Computed values

Task: estimate the r2SCAN result for Sn2ZnBa2 in C2/m.
Answer: states at Fermi level with spin-orbit coupling 0.05 per eV per atom

Task: estimate the r2SCAN+rVV10 result for SnBa2SbS5 in Cmc21.
Answer: states at Fermi level with spin-orbit coupling 0.20 per eV per atom